Computed values

r2SCAN+U gives UNaK2Cl6 (space group P2_1/c) a magnetisation of 0.12 T.
HSE predicts that AlFeSrO4 (space group I-4) has a calculated least direct gap of 4.34 eV.
r²SCAN predicts that Ga2Au3Rb (space group Pnma) (remark: metallic, and in good metals electrons carry most of the heat) has a bulk over shear modulus of 3.08, a longitudinal sound speed of 3.08 km/s, a transverse sound speed of 1.47 km/s, a mean sound speed of 1.65 km/s, a Debye temperature of 175 K and a minimum lattice thermal conductivity of 0.42 W/(m K).
r²SCAN gives Ni12SrSi6 (space group R-3m) an electrons per atom (filled shells, Ni 3d) of 8.9, a band centre from the Fermi level (filled shells, Ni 3d) of -2.33 eV, an electrons per atom (filled shells, Si 3p) of 3.1 and a band centre from the Fermi level (filled shells, Si 3p) of -4.51 eV.